DFT results

formula  symmetry  case  functional  EA [eV]
Cs2 F6 Zr1 (10$\bar{1}$0)  P$\bar{3}$m1  16.1 Å slab  HSE06@PBE  0.5
S3 Se2 Zn5 (11$\bar{2}$0)  R3m  7.6 Å slab  HSE06 hybrid DFT  3.0